Computed values

Al(acac)(CH$_{3}$)$_{2}$ adsorbate on the (10-11) facet of ruthenium, acac: acetylacetonate | r²SCAN+rVV10//rev-vdW-DF2 (remark: the same calculation in rev-vdW-DF2 missed its lab check on binding energies) | ΔG$_{ads}$ (harmonic approximation, 200 °C, 10 Pa): -2.00 eV | ΔG$_{ads}$ (harmonic approximation, 300 °C, 10 Pa): -1.65 eV | ΔG$_{ads}$ (harmonic approximation, 400 °C, 10 Pa): -1.30 eV
AlH(CH$_{3}$)Cl on Al-terminated RuAl(100) | rev-vdW-DF2 (remark: this method missed its lab check on binding energies) | ΔG$_{ads}$ (harmonic approximation, 200 °C, 10 Pa): -0.87 eV | ΔG$_{ads}$ (harmonic approximation, 300 °C, 10 Pa): -0.59 eV | ΔG$_{ads}$ (harmonic approximation, 400 °C, 10 Pa): -0.32 eV
SiI3N(C(CH3)(NCH3))(CH3) adsorbed on Si-terminated IrSi(011) (axes b < a < c) | rev-vdW-DF2 (remark: this method missed its lab check on binding energies; a lower, chelated state may have been missed) | ΔG$_{ads}$ (harmonic approximation, 200 °C, 10 Pa): 0.17 eV | ΔG$_{ads}$ (harmonic approximation, 300 °C, 10 Pa): 0.51 eV | ΔG$_{ads}$ (harmonic approximation, 400 °C, 10 Pa): 0.84 eV
Al(CH$_{3}$)F$_{2}$/Mo(111) | rev-vdW-DF2 (remark: this method missed its lab check on binding energies) | ΔG$_{ads}$ (harmonic approximation, 200 °C, 10 Pa): -1.64 eV | ΔG$_{ads}$ (harmonic approximation, 300 °C, 10 Pa): -1.35 eV | ΔG$_{ads}$ (harmonic approximation, 400 °C, 10 Pa): -1.08 eV
CH$_{3}$I on the Si-terminated C49-TiSi$_{2}$(021) surface (a < c < b) | optB88-vdW//rev-vdW-DF2 (remark: the same calculation in rev-vdW-DF2 missed its lab check on binding energies) | ΔG$_{ads}$ (harmonic approximation, 200 °C, 10 Pa): 0.57 eV | ΔG$_{ads}$ (harmonic approximation, 300 °C, 10 Pa): 0.79 eV | ΔG$_{ads}$ (harmonic approximation, 400 °C, 10 Pa): 1.01 eV
HI adsorbed on the Al/Rh termination of RhAl(110) | r²SCAN+rVV10//rev-vdW-DF2 (remark: the same calculation in rev-vdW-DF2 missed its lab check on binding energies; some starts fell apart, so it may be short-lived) | ΔG$_{ads}$ (harmonic approximation, 200 °C, 10 Pa): 0.31 eV | ΔG$_{ads}$ (harmonic approximation, 300 °C, 10 Pa): 0.53 eV | ΔG$_{ads}$ (harmonic approximation, 400 °C, 10 Pa): 0.74 eV
AlF$_{3}$/Rh(211) | optB88-vdW//rev-vdW-DF2 (remark: the same calculation in rev-vdW-DF2 missed its lab check on binding energies) | ΔG$_{ads}$ (harmonic approximation, 200 °C, 10 Pa): -0.55 eV | ΔG$_{ads}$ (harmonic approximation, 300 °C, 10 Pa): -0.32 eV | ΔG$_{ads}$ (harmonic approximation, 400 °C, 10 Pa): -0.08 eV
AlH2(N(CH3)2) adsorbed on Al-terminated γ-TiAl(110) | rev-vdW-DF2 (remark: this method missed its lab check on binding energies) | ΔG$_{ads}$ (harmonic approximation, 200 °C, 10 Pa): -0.87 eV | ΔG$_{ads}$ (harmonic approximation, 300 °C, 10 Pa): -0.59 eV | ΔG$_{ads}$ (harmonic approximation, 400 °C, 10 Pa): -0.32 eV
SiCl3I adsorbed on Si-terminated tetragonal MoSi2(112) | rev-vdW-DF2 (remark: this method missed its lab check on binding energies) | ΔG$_{ads}$ (harmonic approximation, 200 °C, 10 Pa): 0.76 eV | ΔG$_{ads}$ (harmonic approximation, 300 °C, 10 Pa): 1.01 eV | ΔG$_{ads}$ (harmonic approximation, 400 °C, 10 Pa): 1.26 eV
1,3-CHD(ads) on W(110), chd: 1,3-cyclohexadiene | optB88-vdW//rev-vdW-DF2 (remark: the same calculation in rev-vdW-DF2 missed its lab check on binding energies) | ΔG$_{ads}$ (harmonic approximation, 200 °C, 10 Pa): -1.17 eV | ΔG$_{ads}$ (harmonic approximation, 300 °C, 10 Pa): -0.88 eV | ΔG$_{ads}$ (harmonic approximation, 400 °C, 10 Pa): -0.60 eV
CH4 adsorbed on Si-terminated NbSi2(10-12) | r²SCAN+rVV10//rev-vdW-DF2 (remark: the same calculation in rev-vdW-DF2 missed its lab check on binding energies) | ΔG$_{ads}$ (harmonic approximation, 200 °C, 10 Pa): 0.67 eV | ΔG$_{ads}$ (harmonic approximation, 300 °C, 10 Pa): 0.82 eV | ΔG$_{ads}$ (harmonic approximation, 400 °C, 10 Pa): 0.97 eV
SiCl$_{3}$CH$_{2}$CHCH$_{2}$ adsorbed on the Ni/Si termination of NiSi(111) | r²SCAN+rVV10//rev-vdW-DF2 (remark: the same calculation in rev-vdW-DF2 missed its lab check on binding energies) | ΔG$_{ads}$ (harmonic approximation, 200 °C, 10 Pa): -0.53 eV | ΔG$_{ads}$ (harmonic approximation, 300 °C, 10 Pa): -0.22 eV | ΔG$_{ads}$ (harmonic approximation, 400 °C, 10 Pa): 0.09 eV
CHCCHCCF$_{2}$ adsorbed on the Al-terminated θ-CuAl$_{2}$(001) surface | optB88-vdW//rev-vdW-DF2 (remark: the same calculation in rev-vdW-DF2 missed its lab check on binding energies) | ΔG$_{ads}$ (harmonic approximation, 200 °C, 10 Pa): -2.44 eV | ΔG$_{ads}$ (harmonic approximation, 300 °C, 10 Pa): -2.12 eV | ΔG$_{ads}$ (harmonic approximation, 400 °C, 10 Pa): -1.80 eV
SiCl$_{3}$OC(CH$_{3}$)(CHC(CH$_{3}$)(O)) surface species on Si-terminated NiSi$_{2}$(111) | optB88-vdW//rev-vdW-DF2 (remark: the same calculation in rev-vdW-DF2 missed its lab check on binding energies; a lower, chelated state may have been missed) | ΔG$_{ads}$ (harmonic approximation, 200 °C, 10 Pa): -0.32 eV | ΔG$_{ads}$ (harmonic approximation, 300 °C, 10 Pa): -0.01 eV | ΔG$_{ads}$ (harmonic approximation, 400 °C, 10 Pa): 0.30 eV
AlCp adsorbed on Al/Ir-terminated IrAl(110) | optB88-vdW//rev-vdW-DF2 (remark: the same calculation in rev-vdW-DF2 missed its lab check on binding energies) | ΔG$_{ads}$ (harmonic approximation, 200 °C, 10 Pa): -2.02 eV | ΔG$_{ads}$ (harmonic approximation, 300 °C, 10 Pa): -1.77 eV | ΔG$_{ads}$ (harmonic approximation, 400 °C, 10 Pa): -1.53 eV
cyclo[CH$_{2}$CH$_{2}$CH$_{2}$CHCH](ads) on Ir(111) | optB88-vdW//rev-vdW-DF2 (remark: the same calculation in rev-vdW-DF2 missed its lab check on binding energies) | ΔG$_{ads}$ (harmonic approximation, 200 °C, 10 Pa): -0.16 eV | ΔG$_{ads}$ (harmonic approximation, 300 °C, 10 Pa): 0.13 eV | ΔG$_{ads}$ (harmonic approximation, 400 °C, 10 Pa): 0.41 eV